Within HSE06+BSE, KO₃Cl phase I is found to have a ground-state direct-exciton binding energy of 3.556 eV, an optical gap (lowest bright exciton) of 4.582 eV and a RI at 589 nm (incl. excitons) of 1.620. Experiment gives KO3Cl (P21/m) a refractive index of 1.409 (monoclinic, at 589 nm, lower of two listed indices).
cubic LaOF (F4̄3m) was studied in HSE06+BSE (remark: doubtful), where its ground-state direct-exciton binding energy equals 1.201 eV, its optical gap (lowest bright exciton) equals 5.535 eV and its RI at 589 nm (incl. excitons) equals 1.968.